Compound	Case	Method	Remark	Result
4H-SiC	S–N complex (S_C–Nᵢ), 4H polytype, charge +1, C1 symmetry, local vibrational mode: the 2nd highest of 2 found about its light atoms	PBEsol at r2SCAN's lattice	may lie within the host's longitudinal optical band	harmonic frequency ω 965 1/cm
Q³ α-cristobalite SiO₂(101) surface (4.9 SiOH nm⁻²)	band of the Si-O stretch of OH bonded to Si (mixed with the bend of OH bonded to Si; motion of the slab's own bonds; 10 modes per cell) at the reacting site before the step O-H* + MoOCl4 → O-MoOCl3* + HCl, 1.6 nm² supercell	r2SCAN+rVV10	such values missed their lab check in r2SCAN+rVV10	harmonic freq. (intensity-weighted avg.) 922 1/cm; harmonic vibrational frequency upon H-to-D isotopic substitution 882 1/cm